First-principles data

Calculations on a short-circuited TiN(111)/Hf0.5Zr0.5O2(001)/TiN(111) capacitor with a polar Pca2_1 film and Ti-terminated electrodes (8 cation planes thick, ordered alloy, rock-salt TiN strained to fit the film, abrupt single-domain model, polarization counted from cubic fluorite, with Ti in place of all the outermost cations at its top interface) with RPBE on r2SCAN+rVV10 geometries (remark: not checked against measurements) yield an energy asymmetry between the polar states, E(Pup) − E(P_down) of -0.31 J/m2.

Calculations on a shorted capacitor of tetragonal (P4mm) PbTiO3 (001) between Pt(001) electrodes (17 cation planes thick, ending in PbO, fcc Pt strained to fit the film, abrupt single-domain model, with La in place of all the outermost cations at its top interface) with RPBE on r2SCAN+rVV10 geometries (remark: not checked against measurements) yield an energy asymmetry between the polar states, E(Pup) − E(P_down) of 1.58 J/m2.